crystal; space group; case; method; largest lasting moment of a d shell in the paramagnet [μB]; largest instantaneous moment of a d shell [μB]
tetragonal Fe2Co2Pd (110) surface; I4/mmm, tetragonal; film thickness 7.9 Å; PBEsol+DMFT; 2.538; 2.764